Relaxed structures from a DFT study of Sr on La's site next to Y on La's site in La2O3 (P-3m1)

They can include metastable forms, forms that only their symmetry keeps from distorting, and reference structures, such as a clean host or a free molecule. Many lattices were held, and may come from another functional. Learned potentials proposed many of the starting structures, and made any amorphous part.

A supercell with the defect (46 La, 72 O, 1 Sr and 1 Y atoms, charge -1), relaxed in r2SCAN:
120
Lattice="0 13.6321 0 11.8057 -6.816 0 0 -6.816 -12.254" pbc="T T T"
O 9.804 -10.234 -12.216
O 4.033 -6.852 -12.229
O 7.895 -6.828 -12.242
O 5.852 -3.361 -12.228
O 9.836 -3.425 -12.237
O 3.931 -0.052 -12.249
O 11.7 -0.049 -12.183
O 1.972 3.396 -12.237
O 5.91 3.401 -12.242
La 11.76 -11.377 -10.762
La 9.832 -7.969 -10.752
La 5.886 -7.929 -10.755
La 3.945 -4.49 -10.798
La 2.015 -1.156 -10.777
La 5.89 -1.155 -10.765
La 9.853 -1.145 -10.751
La 1.963 5.703 -10.774
La 7.892 -4.548 -10.744
La 0.021 2.268 -10.74
La 3.927 2.279 -10.741
La 7.844 2.281 -10.742
O 1.957 -5.643 -10.15
O 7.861 -9.086 -10.074
O 5.918 -5.656 -10.088
O 9.858 -5.693 -10.082
O 0.01 -2.284 -10.117
O 7.875 -2.284 -10.085
O 1.979 1.135 -10.07
O 5.885 1.13 -10.08
O 9.81 1.137 -10.077
O 0.017 4.533 -10.074
O 3.92 4.545 -10.083
O 3.956 -2.261 -10.015
O 11.785 -11.362 -8.326
O 9.836 -7.97 -8.31
O 5.89 -7.937 -8.296
O 3.935 -4.545 -8.305
O 7.891 -4.55 -8.295
O 1.966 -1.14 -8.279
O 5.929 -1.142 -8.281
O 9.848 -1.136 -8.295
O 0.014 2.27 -8.284
O 3.93 2.279 -8.288
O 7.851 2.276 -8.288
O 1.965 5.721 -8.33
La 5.904 -5.666 -7.652
La 0.005 -2.268 -7.653
La 1.965 7.983 -7.669
La 9.858 -5.697 -7.631
La 3.945 -2.265 -7.62
La 7.888 -2.279 -7.646
La 1.974 1.123 -7.623
La 5.887 1.122 -7.636
La 9.823 1.135 -7.635
La 0.019 4.547 -7.637
La 3.916 4.555 -7.648
La 7.855 4.55 -7.639
O 11.765 -6.839 -6.157
O 3.976 -0.022 -6.166
O 1.976 3.493 -6.158
O 7.884 -6.824 -6.128
O 1.948 -3.445 -6.139
O 5.918 -3.438 -6.12
O 9.852 -3.399 -6.114
O 7.889 0.006 -6.115
O 11.795 0.024 -6.124
O 5.892 3.438 -6.108
O 9.815 3.396 -6.112
O 3.923 6.822 -6.112
La 9.823 -7.958 -4.618
La 3.937 -4.554 -4.613
La 7.867 -4.554 -4.614
La 11.803 -4.53 -4.585
La 1.963 -1.128 -4.592
La 5.913 -1.136 -4.623
La 9.844 -1.135 -4.61
La 3.94 2.302 -4.597
La 7.87 2.275 -4.607
La 11.804 2.272 -4.617
La 1.982 5.695 -4.63
La 5.876 5.665 -4.612
O 1.975 1.15 -4.07
O 9.839 -5.686 -3.959
O 3.944 -2.277 -3.981
O 7.88 -2.28 -3.957
O 5.901 1.131 -3.967
O 11.793 4.547 -3.969
O 0.019 4.568 -3.951
O 9.831 1.136 -3.94
O 7.845 4.549 -3.94
O 3.918 4.56 -3.938
O 5.903 7.931 -3.944
O 1.966 7.96 -3.944
O 7.861 -4.554 -2.17
O 11.758 -4.497 -2.156
O 1.968 -1.188 -2.181
O 5.911 -1.133 -2.186
O 9.854 -1.146 -2.159
O 7.86 2.276 -2.151
O 4.008 2.396 -2.181
O 2.046 5.662 -2.18
O 9.816 5.671 -2.174
O 0.003 9.092 -2.171
O 3.941 9.084 -2.163
O 5.806 5.627 -2.148
Y 3.902 4.533 -1.602
La 9.844 -5.681 -1.515
La 3.931 -2.26 -1.518
La 7.874 -2.277 -1.511
La 9.841 1.137 -1.5
Sr 2.001 1.168 -1.507
La 5.868 1.154 -1.519
La 0.054 4.557 -1.517
La 7.826 4.552 -1.506
La 1.973 7.936 -1.511
La 5.889 7.916 -1.505
La 0 11.37 -1.519
O 2.153 3.595 -0.021
O 0.032 6.832 -0.039
O 7.822 6.793 -0.029
